Simulation summary

SrPdSn₂ [No. 166] by r²SCAN => avg. Bader vol. (Sr) 21.1 Å3, avg. Bader vol. (Pd) 24.4 Å3, avg. Bader vol. (Sn) 30.5 Å3
C₁₄H₁₀CoN₆O₄ [No. 9] by r2SCAN+rVV10 => avg. Bader vol. (Co) 9.4 Å3, avg. Bader vol. (C) 10.3 Å3, avg. Bader vol. (O) 15.7 Å3, avg. Bader vol. (N) 12.5 Å3, avg. Bader vol. (H) 5.5 Å3
Nb₂PdSe₄S₂ [No. 12] by r2SCAN+rVV10 => avg. Bader vol. (Pd) 17.8 Å3, avg. Bader vol. (Nb) 12.6 Å3, avg. Bader vol. (Se) 25.4 Å3, avg. Bader vol. (S) 23.0 Å3
SrPd₉Ga₂ [No. 141] by r²SCAN => avg. Bader vol. (Sr) 18.1 Å3, avg. Bader vol. (Pd) 17.6 Å3, avg. Bader vol. (Ga) 11.9 Å3
lithium tantalate [No. 12] by r²SCAN => avg. Bader vol. (Li) 3.4 Å3, avg. Bader vol. (Ta) 9.3 Å3, avg. Bader vol. (O) 15.7 Å3
FrGaH₃ [No. 12] by r²SCAN => avg. Bader vol. (Fr) 43.8 Å3, avg. Bader vol. (Ga) 19.2 Å3, avg. Bader vol. (H) 13.6 Å3
Ca₄Rh₂CuZn [No. 187] by r2SCAN+rVV10 => avg. Bader vol. (Ca) 25.5 Å3, avg. Bader vol. (Rh) 35.7 Å3, avg. Bader vol. (Cu) 22.6 Å3, avg. Bader vol. (Zn) 22.4 Å3
Cd₂Fe₃O₈ [No. 5] by r2SCAN+U => avg. Bader vol. (Cd) 15.0 Å3, avg. Bader vol. (Fe) 7.0 Å3, avg. Bader vol. (O) 12.5 Å3